Calculated properties

monoclinic Ga4Al4NP7 in Cm, monoclinic
functional: DFT (r2SCAN)
me*: 0.22 m₀

rhombohedral CrGaO3 in R32, rhombohedral, ε_biax = +1.5% in the (0001) plane
functional: PET-OMat-S (machine-learned potential)
ΔE vs. the undeformed cell: 5.215 meV atom⁻¹
⟨σ∥⟩ (tension positive): 5.426 GPa

CuCrS2 in R3m
functional: DFT (LDA)
lowest zone-centre optic mode frequency (negative when imaginary): 97.28 cm-1

monoclinic AlTa2IrCo8 in Cm, monoclinic
functional: DFT (PBE)
formation energy: -0.23 eV per atom

CdZnSe2 in P3m1
functional: PET-OMAD-S (machine-learned potential)
B0: 55 GPa

rhombohedral Pd3NiSi4 in R3, rhombohedral
functional: DFT (PBE)
electronic density of states near the Fermi level (within about 0.2 eV): 0.362 states/eV per atom

Ba2TiTaO6 in P4/mmm
functional: AM05
electronic density of states near the Fermi level (within about 0.2 eV): 0.214 states/eV per atom

tetragonal Sn2MgO3 in P4/nmm, tetragonal
functional: rev-vdW-DF2
volume per atom: 17.6 Å³ per atom

cubic InBi in Fm-3m, cubic
functional: PW91
computed band gap Eg: 0.00 eV

orthorhombic Cu6InBi in Pmm2, orthorhombic, +3.6% (001) biaxial strain, out-of-plane dimension fixed
functional: PBE+SOC
computed band gap Eg: 0.00 eV

zinc-blende HgSe in F-43m, +1.2% biaxial strain in the (001) plane
functional: DFT (PBEsol)
ΔE vs. the undeformed cell: 0.855 meV atom⁻¹
⟨σ∥⟩ (tension positive): 0.419 GPa

orthorhombic Ba2ZrTiO6 in Pmm2, orthorhombic, +1.5% axial strain in the [001] direction
functional: PET-MAD-S 1.6 (machine-learned potential)
volume per atom: 14.1 Å³ per atom

GeSiO4 in F-43m
functional: DFT (r2SCAN)
volume per atom: 18.7 Å³ per atom

tetragonal TaGe2 in I4/mmm, tetragonal
functional: PET-OMAD-S (machine-learned potential)
formation energy: -0.24 eV per atom

rhombohedral BaAl2HfO6 in R32, rhombohedral
functional: DFT (r2SCAN)
computed direct band gap: 3.797 eV

tetragonal TiTa4Ru5 in P4/mmm, tetragonal
functional: PET-OMAD-S (machine-learned potential)
B0: 247 GPa